DFT results

Within r2SCAN+rVV10, β-Si3N4(0001) with 6.0 OH and 6.0 NH per nm², after adsorbing 5.3 HF per nm² (1.50 nm² cell) (remark: a rebuilt layer, which a real surface needn't reach; from a provisional projection; the starting surface has a lower form) is found to have a mean pre-modification ICOHP of the unbroken back bonds to N for a lifted surface Si atom that binds 2 added F of -8.42 eV and a ⟨ICOHP⟩ of intact Si–N back bonds after modification (lifted surface Si carrying 2 added F) of -9.01 eV.